DFT results

[optB88-vdW] α-GeTe (R3m), (11-20) surface, 6.2 Å film: electron affinity = 4.3 eV [measured: GeTe (R3m): electron affinity 4.2 eV (2e+20 carriers per cm³, from Al-Al2O3-GeTe junction, tunnelling)]
[PBE] orthorhombic KLiAu2S2 (Amm2, orthorhombic), (010) facet, 14.7 Å film (remark: doubtful: the cells may differ in a second way, such as a distortion that only some of them made, so their differences needn't come from the stated change): mean distance to the nearest neighbour = 2.479 Å, distance between the film's outermost nuclei = 13.87 Å, shortest distance between two atoms = 2.306 Å
[PET-OMat-S (machine-learned potential)] chalcopyrite AgGaS2 (I-42d), (110) surface, 6.1 Å film: surface energy = 0.3 J/m²
[PBE+D3(BJ)] trigonal In4Te2SeS (P3m1, trigonal), bismuth atom occupying a tellurium lattice site (site 1 of 2), under -1% of biaxial strain in the (0001) plane (on the ordered crystal's own axes), 1 in 8 (remark: doubtful: the moment doesn't fit the electron count, so bands are partly filled on this k-mesh): net spin moment of the cell = 0.556 μB, largest spin moment on one atom = 0.152 μB
[rSCAN] antifluorite Na2Se, (110) facet, 19.4 Å film: ionization potential = 4.9 eV
[PBE0] wurtzite HgS: calculated widest gap near the Fermi level = 1.386 eV, calculated gap between filled and empty levels = 1.386 eV [measured: HgS (α (trigonal)): band gap 2.0 eV]
[PBEsol] monoclinic Ag (C2/m, monoclinic), neutral single vacancy (site 1 of 2), 27-atom cell: density of states within about 0.4 eV of the Fermi level = 0.252 states/eV per atom
[optB88-vdW] monoclinic ScAl3N4 (Cm, monoclinic) (remark: doubtful: it includes the strain energy of another functional's geometry): formation energy = -1.8 eV per atom